Computed values

We ran LAK on NbTa5C3 [Cm, #8] (remark: doubtful: it includes the strain energy of another functional's geometry) and found that its energy of mixing from Nb2C and Ta2C in the P-31m structure is -0.507 meV/atom.